{"formula": "Sn4Cd2Te5S", "sg": "Cmmm", "xc": "OFR2", "remark": "doubtful: it includes the strain energy of another functional's geometry", "excess enthalpy over a mechanical mixture of I4/mmm Sn2CdS3 and I4/mmm Sn2CdTe3 [meV/atom]": 23.80}
{"formula": "Sn2CdTeS2", "sg": "Cmcm", "xc": "HSE06", "remark": "doubtful: the cell and its end members may not have kept one structure", "excess enthalpy over a mechanical mixture of I4/mmm Sn2CdS3 and I4/mmm Sn2CdTe3 [meV/atom]": 57.59}